Simulation summary

Crystal, Symmetry, System, Functional, Remark, Log10 of the diffusivity in m²/s (100 °C), Log10 of the diffusivity in m²/s (400 °C), Log10 of the diffusivity in m²/s (800 °C), Activation energy of diffusion (Arrhenius slope at 400 °C) [eV], Log10 of the diffusion prefactor D0 in m²/s (400 °C)
W, Pm-3n, F hopping between interstitial positions, PBEsol + harmonic transition-state theory on rescaled r2SCAN geometries and vibrations, not checked against measurements, -15.1, -11.4, -9.6, 0.62, -6.7
tantalum nitride Ta2N, P-31m, "H hopping between interstitial positions, quantum tunneling not included, direction of highest diffusivity, lying in the (001) plane", r2SCAN + harmonic transition-state theory, not checked against measurements; reaching this path from the most stable site may cost more, -13.5, -10.3, -9.0, 0.50, -6.6
Mo, Im-3m, C hopping between interstitial positions, r2SCAN + harmonic transition-state theory, this method missed its lab check on diffusivities, -24.6, -16.6, -12.9, 1.33, -6.6
intermetallic Al3Sc, Pm-3m, C hopping between interstitial positions, RPBE + harmonic transition-state theory on rescaled r2SCAN geometries and vibrations, not checked against measurements, -29.1, -18.6, -13.7, 1.75, -5.5
Ti, P63/mmc, "B migration by the interstitial mechanism, in the fastest direction, within the (001) plane", r2SCAN + harmonic transition-state theory, this method missed its lab check on diffusivities, -22.8, -15.2, -11.6, 1.27, -5.7
intermetallic Ni2Al3, P-3m1, "O hopping between interstitial positions, fast-diffusion direction, parallel to the (001) plane", r2SCAN+rVV10 + harmonic transition-state theory on rescaled r2SCAN geometries and vibrations, not checked against measurements; a lower path may have been missed; reaching this path from the most stable site may cost more, -19.9, -14.4, -11.8, 0.92, -7.5
Ru2Al3, I4/mmm, "N migration by the interstitial mechanism, in the fastest direction, within the (001) plane", PBEsol + harmonic transition-state theory on rescaled r2SCAN geometries and vibrations, not checked against measurements; reaching this path from the most stable site may cost more, -22.9, -15.4, -12.0, 1.24, -6.2
tantalum nitride TaN, P-6m2, "He hopping between interstitial positions, along the [001] axis of maximum diffusivity", r2SCAN+rVV10 + harmonic transition-state theory on rescaled r2SCAN geometries and vibrations, "not checked against measurements; most of the impurity would be trapped at vacancies, so a measured diffusivity would be lower", -20.2, -13.9, -10.9, 1.06, -6.0